CoAl4 (space group Ccce) by PBEsol -> density 3.428 g/cm³, mean distance to the nearest neighbour 2.384 Å, lattice constant a 5.446 Å, lattice constant b 10.88 Å, lattice constant c 5.456 Å, mean distance from the Co site to its 8 nearest neighbours 2.396 Å
Pt2S3Se (space group P3m1) by PBE+D3(BJ) -> density 8.755 g/cm³, mean distance to the nearest neighbour 2.423 Å, lattice constant a 3.628 Å, lattice constant c 9.407 Å, mean distance from the Pt site to its 6 nearest neighbours 2.429 Å
CsLiMoS4 (space group F-43m) by PBEsol -> density 2.187 g/cm³, mean distance to the nearest neighbour 2.494 Å, lattice constant a 10.34 Å, mean distance from the S site to its 2 nearest neighbours 2.239 Å
CoNiP2 (space group P4/mmm) by LDA -> density 6.885 g/cm³, mean distance to the nearest neighbour 2.401 Å, lattice constant a 2.792 Å, lattice constant c 5.555 Å, mean distance from the P site to its 14 nearest neighbours 2.574 Å
SrIn2Si2 (space group I4/mmm) by r2SCAN -> density 5.069 g/cm³, mean distance to the nearest neighbour 2.776 Å, lattice constant a 5.002 Å, lattice constant c 9.777 Å, mean distance from the In site to its 4 nearest neighbours 2.794 Å
silicon carbide (SiC) (space group P-6m2) by PBE -> density 3.649 g/cm³, mean distance to the nearest neighbour 2.094 Å, lattice constant a 2.861 Å, lattice constant c 2.574 Å, shortest distance from Si to another atom 2.094 Å [experiment: SiC (4H, P63mc): density = 3.16 g/cm³]
Al4Cr3C6 (space group R-3m) by PBE -> density 4.197 g/cm³, mean distance to the nearest neighbour 2.009 Å, lattice constant a 3.200 Å, lattice constant c 44.97 Å, mean distance from the Cr site to its 6 nearest neighbours 2.160 Å
zinc metasilicate (ZnSiO3) (space group Ibam), started as C2/c by PBEsol -> density 3.351 g/cm³, mean distance to the nearest neighbour 1.689 Å, lattice constant a 9.351 Å, lattice constant b 10.91 Å, lattice constant c 5.497 Å, shortest distance from Zn to another atom 1.937 Å [experiment: ZnSiO3 (amorphous): density = 3.86 g/cm³ (glass)]